At the DFT-HSE06 level, a defect pair of interstitial H and Sc substituting for Hf in ferroelectric orthorhombic hafnium oxide (remark: shallow levels aren't counted) shows a highest stable charge state of 1 e and a lowest stable net charge of -2 e. According to DFT-HSE06, W on In's site next to a vacancy of Ga in InGaZnO4 in P2/m (an ordered alloy) (remark: W_In–v_Ga can rearrange into a lower defect; shallow levels aren't counted) has a highest stable charge state of 2 e and a lowest stable net charge of -1 e. At the DFT-HSE06 level, a defect pair of Hf substituting for Al and C substituting for N in wurtzite aluminum nitride (remark: shallow levels aren't counted) shows a highest stable charge state of 3 e and a lowest stable net charge of -1 e. At the DFT-HSE06 level, a defect pair of interstitial H and Ga substituting for Si in zinc-blende Si₀.₅Ge₀.₅ in F-43m (ordered alloy) (remark: shallow levels aren't counted) shows a highest stable charge state of 0 e and a lowest stable net charge of -2 e.